DFT results

With MS2, we obtain for Sr2LaNbO6 (P4/mmm) (remark: doubtful: it includes the strain energy of another functional's geometry) a ΔH_f of -2.8 eV atom⁻¹.
Calculations on MoSeTe (P-6m2) with rev-vdW-DF2 yield a ΔH_f of -0.4 eV atom⁻¹.
Calculations on GaCuAsBr (I2_12_12_1) with DFT (LDA) (remark: doubtful: it includes the strain energy of another functional's geometry) yield a ΔH_f of -0.2 eV atom⁻¹.
With rev-vdW-DF2, we obtain for Sc2Ge2Te5 (P3m1) (P3m1 ordered phase, 36% dissimilar pairs) a ΔH_f of -0.7 eV atom⁻¹.
When NbB2 (P6/mmm) is measured, the formation enthalpy is -59 kcal/mol (298 K). Calculations on AlB2-type niobium diboride with SevenNet-l3i5 (machine-learned potential) yield a ΔH_f of -0.7 eV atom⁻¹.
Calculations on CuCoSbP (P3m1) with RPBE yield a ΔH_f of 0.0 eV atom⁻¹.
Calculations on Zn3SSeTe (Imm2) with MACE-MPA-0 (machine-learned potential) yield a ΔH_f of -0.6 eV atom⁻¹.
With DFT (r2SCAN), we obtain for scandium aluminate (ScAlO3) (R32) a ΔH_f of -3.5 eV atom⁻¹.
Calculations on Pt5ZnAs (P4/mmm) with MACE-MPA-0 (machine-learned potential) yield a ΔH_f of -0.3 eV atom⁻¹.
With LAK, we obtain for Mg5S4Se (I-4m2) a ΔH_f of -1.6 eV atom⁻¹.
Calculations on Ta3ZrSi4 (Pm) with DFT (LDA) (remark: doubtful: it includes the strain energy of another functional's geometry) yield a ΔH_f of -0.6 eV atom⁻¹.
Calculations on PbTh (R-3m) with BLYP yield a ΔH_f of -0.2 eV atom⁻¹.